Simulation summary

The (100) surface of Sr2MgBi2 [Cmc21] (7.3 Å film) was studied in r²SCAN, where its calculated minimum direct band gap equals 0.310 eV.
the B4NP2As (010) surface [#8] (slab thickness = 7.6 Å) was studied in GGA-PBEsol, where its calculated minimum direct band gap equals 0.993 eV.
Within r2SCAN+rVV10, a 2D form of SrGe2P2 [#166] (1-layer-thick film) is found to have a calculated minimum direct band gap of 1.491 eV.
Within HISS, the (11-20) surface of CdZn3Te4 [R3m] (6.5 Å film) is found to have a calculated minimum direct band gap of 2.827 eV.